Computed values

r2SCAN meta-GGA gives RbCs2Br3F6 [C2/m, monoclinic] a ⟨ε_∞⟩ of 2.122 and a n_avg (long-wavelength limit, mean over directions) of 1.457.
HSE06+D3(BJ) gives HfZrS4 [P2/m] a calculated minimum direct band gap of 1.884 eV.
DFT (PBEsol) gives YRb3I6 [R-3, rhombohedral] a ΔE_f of -1.65 eV atom⁻¹.
DFT (PBEsol) gives InBiNa2S4 [P2/m, monoclinic] (on the lattice of Na2BiInSe4) a lowest optical phonon frequency at Γ (imaginary shown as negative) of 55.17 cm^-1.